DFT results

Formula & Space group & Method & Bulk modulus [GPa] & measured \\
\hline
Ba2PdO3 & Immm, orthorhombic & r²SCAN & 97 & - \\
EuGd2BeO5 & P21/c & r²SCAN & 152 & - \\
ScMg2Al & Pmmm, orthorhombic & r²SCAN & 59 & - \\
Eu & Cmme, orthorhombic & r²SCAN & 15 & Eu (Im-3m): bulk modulus 8.3 GPa \\